Simulation summary

formula	case	functional	remark	result
amorphous In-Ga oxide (In:Ga = 1:2)	O atom (bonded to 3 Ga; 3.43 Å from the defect) at an O vacancy holding one H (charge -1; as H on metal; the missing O was bonded to 1 In and 3 Ga; nearest metals Ga at 1.7 Å, Ga at 1.9 Å, Ga at 2.2 Å, In at 2.5 Å and Ga at 3.4 Å)	LAK on r2SCAN geometries	such values missed their lab check; a learned potential made the glass; it may ionize in a larger cell; metals trap two of the electrons, and in HSE06 such forms are almost never as stable as charge +1	quadrupole coupling C_Q of ¹⁷O 3.85 MHz
amorphous Ga-Zn-O with Ga:Zn = 5:1	O atom (bonded to 3 Ga; 2.55 Å from the defect) at an O vacancy holding one H (charge -1; as H on metal; the missing O was bonded to 3 Ga; nearest metals Ga at 1.8 Å, Ga at 1.8 Å, Ga at 2.5 Å, Ga at 3.4 Å and Ga at 3.7 Å)	HSE06 on r2SCAN geometries	such values missed their lab check; a learned potential made the glass; metals trap two of the electrons	quadrupole coupling C_Q of ¹⁷O 5.49 MHz
amorphous In-Ga-Zn-O (In:Ga:Zn = 3:1:2)	O atom (of a hydroxyl; neighbours Ga at 1.83 Å (which has 4 O), In at 2.19 Å (6 O); H at 0.973 Å; 0.97 Å from the defect) at interstitial H (charge -1; as a hydroxyl; nearest metals Ga at 2.3 Å, In at 2.6 Å, In at 2.8 Å, In at 2.8 Å and Ga at 3.0 Å)	r²SCAN	such values missed their lab check; a learned potential made the glass; it may ionize in a larger cell; metals trap two of the electrons, and in HSE06 such forms are almost never as stable as charge +1; the sign means little, as η is near 1	quadrupole coupling C_Q of ¹⁷O -5.90 MHz; field-gradient asymmetry η 0.92
amorphous InGaZnO₄ quenched at 3 K/ps	O atom (bonded to 1 In, 1 Ga and 1 Zn; 3.42 Å from the defect) at interstitial H (charge -1; as a hydroxyl; nearest metals Ga at 2.4 Å, Zn at 2.4 Å, In at 2.5 Å, In at 2.8 Å and Ga at 3.3 Å)	HSE06 on r2SCAN geometries	such values missed their lab check; a learned potential made the glass; it may ionize in a larger cell; metals trap two of the electrons, and in HSE06 such forms are almost never as stable as charge +1; includes a lasting rearrangement of the glass	quadrupole coupling C_Q of ¹⁷O 5.36 MHz
amorphous Ga-Zn oxide (Ga:Zn = 2:1)	O atom (bonded to 2 Ga and 1 Zn; 2.90 Å from the defect) at an O vacancy holding one H (charge +1; as H on metal; the missing O was bonded to 3 Ga; nearest metals Ga at 1.6 Å, Ga at 2.2 Å, Ga at 2.7 Å, Zn at 3.2 Å and Ga at 3.5 Å)	HSE06 on r2SCAN geometries	such values missed their lab check; a learned potential made the glass	quadrupole coupling C_Q of ¹⁷O 4.64 MHz
amorphous In-Zn oxide (In:Zn = 2:1)	O atom (bonded to 1 In and 3 Zn; 3.41 Å from the defect) at interstitial H (charge -1; as H on metal; nearest metals Zn at 1.7 Å, In at 1.9 Å, In at 2.7 Å, In at 3.1 Å and In at 3.2 Å)	r²SCAN	such values missed their lab check; a learned potential made the glass; usually not the lowest form at this charge	quadrupole coupling C_Q of ¹⁷O 1.93 MHz; field-gradient asymmetry η 0.85
amorphous In-Ga-Zn-O (In:Ga:Zn = 4:1:1)	O atom (bonded to 2 In and 2 Zn; 2.87 Å from the defect) at an O vacancy with one H 2.6 Å away (charge -1; as H on metal; the missing O was bonded to 3 In and 1 Zn; the metals nearest to the vacant site are Ga at 1.7 Å, In at 1.7 Å, In at 2.5 Å, In at 2.9 Å and Zn at 3.2 Å)	r²SCAN	such values missed their lab check; a learned potential made the glass; metals trap two of the electrons, and in HSE06 such forms are almost never as stable as charge +1	quadrupole coupling C_Q of ¹⁷O 2.44 MHz; field-gradient asymmetry η 0.83
amorphous In-Zn-O with In:Zn = 1:1	O atom (bonded to 2 In and 2 Zn at 1.96 to 2.23 Å), pristine structure from quench run 7	LAK on r2SCAN geometries	such values missed their lab check; a learned potential made the glass	quadrupole coupling C_Q of ¹⁷O 4.46 MHz
amorphous Ga-Zn-O with Ga:Zn = 1:2	O atom (bonded to 1 Ga and 3 Zn; 2.99 Å from the defect) at interstitial H (charge -1; as a hydroxyl; nearest metals Zn at 2.2 Å, Zn at 2.4 Å, Zn at 2.4 Å, Zn at 2.5 Å and Zn at 2.6 Å)	HSE06 on r2SCAN geometries	such values missed their lab check; a learned potential made the glass; metals trap two of the electrons, and in HSE06 such forms are almost never as stable as charge +1; includes a lasting rearrangement of the glass	quadrupole coupling C_Q of ¹⁷O -2.29 MHz
amorphous In-Ga-O with In:Ga = 3:1	O atom (bonded to 2 In and 2 Ga; 3.97 Å from the defect) at an O vacancy (charge +2; the missing O was bonded to 3 In and 1 Ga; nearest metals In at 1.9 Å, In at 2.2 Å, Ga at 2.4 Å, In at 2.6 Å and In at 3.3 Å)	HSE06 on r2SCAN geometries	such values missed their lab check; a learned potential made the glass	quadrupole coupling C_Q of ¹⁷O 2.95 MHz
amorphous In-Zn oxide (In:Zn = 1:3)	O atom (bonded to 4 Zn at 1.92 to 2.07 Å), defect-free, quenched sample 7	r2SCAN with semicore states	such values missed their lab check; a learned potential made the glass; the sign means little, as η is near 1	quadrupole coupling C_Q of ¹⁷O -2.11 MHz
amorphous In-Ga-Zn-O (In:Ga:Zn = 1:1:4)	O atom (bonded to 2 In and 2 Zn at 2.00 to 2.37 Å), pristine structure from quench run 6	r2SCAN with semicore states	such values missed their lab check; a learned potential made the glass	quadrupole coupling C_Q of ¹⁷O 2.77 MHz